First-principles data

alpha-Ga$_2$O$_3$ (space group R-3c), interstitial nickel atom, charge +2, 2 unpaired electrons, no free-carrier scattering, 1e20 defects/cm³, averaged over directions
functional: PBEsol (partly with r2SCAN force constants) + T-matrix and Boltzmann transport
remark: the same calculation in r2SCAN missed its lab check on dopants that give free carriers; the defect's scattering is probably a little low; leaves out scattering by the defect's spin or reorientation
lattice thermal conductivity at room temperature with defect scattering from force-constant changes only (defect mass neglected): 12.5 W m⁻¹ K⁻¹

cubic AlSb, interstitial magnesium atom, charge +2, no free-carrier scattering, 1e20 defects/cm³
functional: PBEsol (partly with r2SCAN force constants) + T-matrix and Boltzmann transport
remark: the same calculation in r2SCAN missed its lab check on dopants that give free carriers; the defect's scattering is probably a little low
lattice thermal conductivity at room temperature with defect scattering from force-constant changes only (defect mass neglected): 29.9 W m⁻¹ K⁻¹

MgO (space group Fm-3m), rhenium at the magnesium position, charge -1, no free-carrier scattering, 1e20 defects/cm³
functional: r2SCAN + T-matrix and Boltzmann transport
remark: this method missed its lab check on dopants that give free carriers; the defect's scattering is probably a little low
lattice thermal conductivity at room temperature with a boundary scattering length of 20 nm: 15.0 W m⁻¹ K⁻¹
lattice thermal conductivity at room temperature with a boundary scattering length of 100 nm: 21.2 W m⁻¹ K⁻¹
lattice thermal conductivity at room temperature with a boundary scattering length of 1000 nm: 26.4 W m⁻¹ K⁻¹

4H-SiC (space group P6$_3$mc), cadmium at the silicon position, 4H polytype, hexagonal (h) Si site, charge +1, 3 unpaired electrons, no free-carrier scattering, averaged over directions
functional: HSE06 (partly with r2SCAN force constants) + T-matrix and Boltzmann transport
remark: the same calculation in r2SCAN missed its lab check on dopants that give free carriers; the defect's scattering is probably a little low; leaves out scattering by the defect's spin or reorientation; from a small supercell, whose images affect the defect strongly
lattice contribution to the thermal conductivity at room temperature with 1 × 10¹⁷ defects per cm³: 465 W m⁻¹ K⁻¹
lattice component of the thermal conductivity at room temperature with 1 × 10¹⁸ defects per cm³: 433 W m⁻¹ K⁻¹
κ$_{lat}$(300 K) at a defect concentration of 1×10¹⁹ cm⁻³: 335 W m⁻¹ K⁻¹
lattice thermal conductivity at room temperature for a defect concentration of 1 × 10²⁰ cm⁻³: 161 W m⁻¹ K⁻¹

beta-Si3N4 (space group P63/m), Zn on Si's site, neutral, 2 unpaired electrons, averaged over directions
functional: r2SCAN + T-matrix and Boltzmann transport
remark: this method missed its lab check; leaves out scattering by the defect's spin or reorientation; may not be converged in the phonon mesh; rough, as it's largely extrapolated to long waves; this method makes the pure crystal's conductivity far too high; the force constants are rough; sensitive to a small gap between the defect's levels
lattice part of the thermal conductivity at room temperature with 1 × 10²¹ defects per cm³: 24.3 W m⁻¹ K⁻¹

B4 ZnO, cobalt at the zinc position, charge +1, 4 unpaired electrons, no free-carrier scattering, 1e20 defects/cm³
functional: r2SCAN + T-matrix and Boltzmann transport
remark: this method missed its lab check on dopants that give free carriers; the defect's scattering is probably a little low; leaves out scattering by the defect's spin or reorientation; the change in the bonds probably reaches beyond the atoms calculated
300 K lattice thermal conductivity k$_{⊥c}$: 42.4 W m⁻¹ K⁻¹
c-axis lattice thermal conductivity κ$_L$ at room temperature: 46.4 W m⁻¹ K⁻¹

zincblende GaSb, interstitial hydrogen atom, charge -1, no free-carrier scattering
functional: r2SCAN + T-matrix and Boltzmann transport
remark: this method missed its lab check on dopants that give free carriers; the defect's scattering is probably a little low
lattice contribution to the thermal conductivity at room temperature with 1 × 10¹⁷ defects per cm³: 36.2 W m⁻¹ K⁻¹
lattice component of the thermal conductivity at room temperature with 1 × 10¹⁸ defects per cm³: 35.6 W m⁻¹ K⁻¹
κ$_{lat}$(300 K) at a defect concentration of 1×10¹⁹ cm⁻³: 31.4 W m⁻¹ K⁻¹
lattice thermal conductivity at room temperature for a defect concentration of 1 × 10²⁰ cm⁻³: 18.0 W m⁻¹ K⁻¹
lattice part of the thermal conductivity at room temperature with 1 × 10²¹ defects per cm³: 6.98 W m⁻¹ K⁻¹

zinc-blende AlAs (space group F-43m), Ta on Al's site, charge +2, no free-carrier scattering, 1e20 defects/cm³
functional: HSE06 (partly with r2SCAN force constants) + T-matrix and Boltzmann transport
remark: the same calculation in r2SCAN missed its lab check on dopants that give free carriers; the defect's scattering is probably a little low; from a small supercell, whose images affect the defect strongly
lattice thermal conductivity at room temperature with a boundary scattering length of 20 nm: 6.10 W m⁻¹ K⁻¹
lattice thermal conductivity at room temperature with a boundary scattering length of 100 nm: 11.1 W m⁻¹ K⁻¹
lattice thermal conductivity at room temperature with a boundary scattering length of 1000 nm: 16.8 W m⁻¹ K⁻¹

zinc-blende GaAs (space group F-43m), W on Ga's site, neutral, 1 unpaired electron
functional: HSE06 (partly with r2SCAN force constants) + T-matrix and Boltzmann transport
remark: the same calculation in r2SCAN missed its lab check; leaves out scattering by the defect's spin or reorientation; from a small supercell, whose images affect the defect strongly; the force constants are rough
lattice contribution to the thermal conductivity at room temperature with 1 × 10¹⁷ defects per cm³: 46.1 W m⁻¹ K⁻¹
lattice component of the thermal conductivity at room temperature with 1 × 10¹⁸ defects per cm³: 45.8 W m⁻¹ K⁻¹
κ$_{lat}$(300 K) at a defect concentration of 1×10¹⁹ cm⁻³: 42.4 W m⁻¹ K⁻¹
lattice thermal conductivity at room temperature for a defect concentration of 1 × 10²⁰ cm⁻³: 28.1 W m⁻¹ K⁻¹
lattice part of the thermal conductivity at room temperature with 1 × 10²¹ defects per cm³: 11.0 W m⁻¹ K⁻¹

α-Al$_2$O$_3$ (space group R-3c), iron at the aluminum position, charge +1, 2 unpaired electrons, no free-carrier scattering, 1e20 defects/cm³, averaged over directions
functional: HSE06 (partly with r2SCAN force constants) + T-matrix and Boltzmann transport
remark: the same calculation in r2SCAN missed its lab check on dopants that give free carriers; the defect's scattering is probably a little low; leaves out scattering by the defect's spin or reorientation; the change in the bonds probably reaches beyond the atoms calculated
LTC at room temperature with the defect modelled solely by changes in interatomic force constants: 34.4 W m⁻¹ K⁻¹

zincblende InAs, niobium at the indium position, charge +1, 1 unpaired electron, no free-carrier scattering
functional: HSE06 (partly with r2SCAN force constants) + T-matrix and Boltzmann transport
remark: the same calculation in r2SCAN missed its lab check on dopants that give free carriers; the defect's scattering is probably a little low; leaves out scattering by the defect's spin or reorientation; from a small supercell, whose images affect the defect strongly
lattice contribution to the thermal conductivity at room temperature with 1 × 10¹⁷ defects per cm³: 27.2 W m⁻¹ K⁻¹
lattice component of the thermal conductivity at room temperature with 1 × 10¹⁸ defects per cm³: 27.0 W m⁻¹ K⁻¹
κ$_{lat}$(300 K) at a defect concentration of 1×10¹⁹ cm⁻³: 25.0 W m⁻¹ K⁻¹
lattice thermal conductivity at room temperature for a defect concentration of 1 × 10²⁰ cm⁻³: 16.8 W m⁻¹ K⁻¹
lattice part of the thermal conductivity at room temperature with 1 × 10²¹ defects per cm³: 7.78 W m⁻¹ K⁻¹

BN (space group F-43m), La on B's site, charge +2, no free-carrier scattering
functional: r2SCAN + T-matrix and Boltzmann transport
remark: this method missed its lab check on dopants that give free carriers; the defect's scattering is probably a little low
lattice contribution to the thermal conductivity at room temperature with 1 × 10¹⁷ defects per cm³: 807 W m⁻¹ K⁻¹
lattice component of the thermal conductivity at room temperature with 1 × 10¹⁸ defects per cm³: 765 W m⁻¹ K⁻¹
κ$_{lat}$(300 K) at a defect concentration of 1×10¹⁹ cm⁻³: 593 W m⁻¹ K⁻¹
lattice thermal conductivity at room temperature for a defect concentration of 1 × 10²⁰ cm⁻³: 245 W m⁻¹ K⁻¹

bixbyite In$_2$O$_3$ (space group Ia-3), barium at the indium position, S6-symmetric In site, charge -1, no free-carrier scattering, 1e20 defects/cm³
functional: PBEsol (partly with r2SCAN force constants) + T-matrix and Boltzmann transport
remark: the same calculation in r2SCAN missed its lab check on dopants that give free carriers; the defect's scattering is probably a little low; rough, as an atom is too loosely held to be harmonic
LTC at room temperature with the defect modelled solely by changes in interatomic force constants: 9.76 W m⁻¹ K⁻¹

ZnInGaO$_4$ (space group R3m), platinum at the gallium position, ordered model, charge -1, Pt relaxed off the site, no free-carrier scattering, averaged over directions
functional: PBEsol (partly with r2SCAN force constants) + T-matrix and Boltzmann transport
remark: the same calculation in r2SCAN missed its lab check on dopants that give free carriers; the defect's scattering is probably a little low; the real, disordered material conducts heat much less well
lattice contribution to the thermal conductivity at room temperature with 1 × 10¹⁷ defects per cm³: 22.7 W m⁻¹ K⁻¹
lattice component of the thermal conductivity at room temperature with 1 × 10¹⁸ defects per cm³: 22.6 W m⁻¹ K⁻¹
κ$_{lat}$(300 K) at a defect concentration of 1×10¹⁹ cm⁻³: 21.4 W m⁻¹ K⁻¹
lattice thermal conductivity at room temperature for a defect concentration of 1 × 10²⁰ cm⁻³: 16.0 W m⁻¹ K⁻¹
lattice part of the thermal conductivity at room temperature with 1 × 10²¹ defects per cm³: 8.22 W m⁻¹ K⁻¹

diamond (C), tellurium substitutional, charge +1, 1 unpaired electron, no free-carrier scattering
functional: r2SCAN + T-matrix and Boltzmann transport
remark: this method missed its lab check on dopants that give free carriers; leaves out scattering by the defect's spin or reorientation
lattice contribution to the thermal conductivity at room temperature with 1 × 10¹⁷ defects per cm³: 2300 W m⁻¹ K⁻¹
lattice component of the thermal conductivity at room temperature with 1 × 10¹⁸ defects per cm³: 2070 W m⁻¹ K⁻¹
κ$_{lat}$(300 K) at a defect concentration of 1×10¹⁹ cm⁻³: 1240 W m⁻¹ K⁻¹
lattice thermal conductivity at room temperature for a defect concentration of 1 × 10²⁰ cm⁻³: 352 W m⁻¹ K⁻¹

cubic BAs (space group F-43m), nickel at the boron position, charge +1, no free-carrier scattering
functional: r2SCAN + T-matrix and Boltzmann transport
remark: this method missed its lab check on dopants that give free carriers; rough, as its electronic state depends on the k-points
lattice contribution to the thermal conductivity at room temperature with 1 × 10¹⁷ defects per cm³: 1400 W m⁻¹ K⁻¹
lattice component of the thermal conductivity at room temperature with 1 × 10¹⁸ defects per cm³: 1080 W m⁻¹ K⁻¹
κ$_{lat}$(300 K) at a defect concentration of 1×10¹⁹ cm⁻³: 399 W m⁻¹ K⁻¹
lattice thermal conductivity at room temperature for a defect concentration of 1 × 10²⁰ cm⁻³: 87.6 W m⁻¹ K⁻¹